Simulation summary

BLYP run on BaZnGe3 [I4mm], (100) surface, 9.4 Å film (remark: doubtful) finished: D(E) averaged from about 0.2 eV below to about 0.2 eV above E_F = 0.416 states/eV per atom
HSE06 hybrid DFT run on Sn3GeSi8 [P3m1], neutral Sn vacancy (next to 3 Ge and 1 Sn), 48-atom cell, from the pure elements (remark: doubtful: it includes the strain energy of another functional's geometry) finished: E_f = 2.6 eV
r2SCAN meta-GGA run on YScCr2O8 [I-4m2], (100) surface, 3.5 Å film finished: workfunction = 5.0 eV
DFT (PBEsol) run on RhPt₄ [R3̄m] finished: D(E) averaged from about 0.2 eV below to about 0.2 eV above E_F = 1.774 states/eV per atom, arithmetic mean of the Voigt and Reuss shear moduli = 84.60 GPa, E_Hill = 231.3 GPa, C11 = 417.6 GPa, C12 = 235.1 GPa, C13 = 220.0 GPa
PBEsol+DMFT run on BaLa₂FeS₅ [I4/mcm] finished: maximum dynamically screened moment of a d shell in the paramagnetic state = 3.668 μB, largest instantaneous d-shell moment m_inst = 3.725 μB
DFT (PBEsol) run on LaPt [Fm3̄m], (110) surface, 4.2-Å-thick slab finished: calculated band gap E_g = 0.0 eV; vs experiment: bulk LaPt (Cmcm): band gap = 0 eV (a metal, no gap)
AM05 run on Ba₂AuSb [P4/mmm], Ba-site Sr, 12.5% Sr-doped finished: D(E) averaged from about 0.4 eV below to about 0.4 eV above E_F = 0.361 states/eV per atom
BEEF-vdW run on Y₃AuZn₂AlGa₂ [Amm2] finished: calculated band gap E_g = 0.0 eV
HSE06 hybrid DFT run on AuAg₅ [P4/mmm], (110) surface, 8.2-Å-thick slab finished: workfunction = 4.1 eV
DFT (PBEsol) run on Cu4Cd2HfSnS8 [Amm2] (remark: doubtful: it relaxed to a cell whose proportions differ from the given one's by over 8%) finished: directionally averaged hole effective mass (harmonic mean) = 0.323 m_0, mixing enthalpy with respect to I4̄2m Cu₂CdSnS₄ and I4̄2m Cu₂CdHfS₄ = 0.800 meV per atom
HSE06 hybrid DFT run on TiW5Al2 [P-4m2] finished: calculated band gap E_g = 0.0 eV
r2SCAN meta-GGA run on IrPd₇ [Fm3̄m], neutral Ir-on-Pd antisite (next to 12 Pd), supercell of 32 atoms finished: D(E) averaged from about 0.4 eV below to about 0.4 eV above E_F = 1.503 states/eV per atom